{"compound": "SiH₂OC(CH₃)(CHC(CH₃)(O)) adsorbed on the Ir (100) facet", "method": "rev-vdW-DF2", "largest Si-H bond length inside the adsorbate [angstrom]": 1.50}